Simulation summary

According to DFT (r2SCAN), CaTiO3 in Imma has a calculated minimum direct band gap of 2.709 eV. When CaTiO3 (orthorhombic perovskite, Pnma) is measured, the smallest direct gap is 3.5 eV (Gamma-Gamma, approximate).

According to DFT-PBEsol, Pt4SiGe3 in R3m (lattice parameters set to Sn4SiGe3 values) (remark: doubtful: a control may not isolate what it is meant to, or may not be quite as described) has a softest optical mode frequency at q = 0 (negative if unstable) of 25.03 cm^-1.

According to PET-OMat-S (machine-learned potential), SrCaSn2Te4 in P2/m has an atomic volume of 34.6 Å3/atom.

According to MS1, Sc2AsPO6 in R3m has an atomic volume of 14.8 Å3/atom.

At the DFT (r2SCAN) level, Cd3HgO4 in Pm-3m shows a calculated energy band gap of 0.00 eV.

At the DFT (r2SCAN) level, CdSn in Pm-3m shows a mass density of 7.609 g/cm^3, an average nearest-neighbor distance ⟨dNN⟩ of 3.200 Å, a cell parameter a of 3.695 Å and an avg. NN distance at the Cd site (8 neighbors) of 3.200 Å.

At the PET-OMat-S (machine-learned potential) level, TiNbMoAl5 in P4/mmm shows a K0 of 122 GPa.

At the EAM (force field) level, Ti4WCo3 in P4/mmm shows a K0 of 146 GPa.

At the hybrid DFT (HSE06) level, stannite Cu2ZnSiTe4 shows a cell parameter a of 5.999 Å, a unit-cell edge length c of 11.97 Å, a mass density of 5.636 g/cm^3, an average nearest-neighbor distance ⟨dNN⟩ of 2.570 Å and a mean bond length at the Cu site for 4-fold coordination of 2.577 Å. Experiment gives it a = 5.972 Å (tetragonal) and a density of 5.77 g/cm³ (stannite, 300 K, X-ray).

According to hybrid DFT (HSE06), Mg3BN3 in P4/mmm (uniaxial strain ε = -2.4% along [110]) has a calculated minimum direct band gap of 1.447 eV.

According to TM, Ag2CdSiTe4 in I-42m has a hole eff. mass (directional harmonic avg.) of 0.176 m_0.

According to DFT (LDA), ScZr2HgN in P4/mmm has an enthalpy of formation of -1.24 eV per atom.

At the hybrid DFT (HSE06) level, MgCdSi2Sb3As in P1 shows a mass density of 4.628 g/cm^3, an average nearest-neighbor distance ⟨dNN⟩ of 2.525 Å, a cell parameter a of 6.209 Å, a b of 6.284 Å, a unit-cell edge length c of 7.261 Å and a mean bond length at the As site for 4-fold coordination of 2.521 Å.

At the DFT (r2SCAN) level, Ga3BP3Bi in Amm2 shows a softest optical mode frequency at q = 0 (negative if unstable) of 67.56 cm^-1.

At the hybrid DFT (HSE06) level, SbAlO3 in Pm-3m shows a calculated energy band gap of 1.96 eV.

According to mBEEF, VCr in Pm-3m (lattice parameters set to VMo values) has a magnetic moment per atom of 0.00 μB per atom.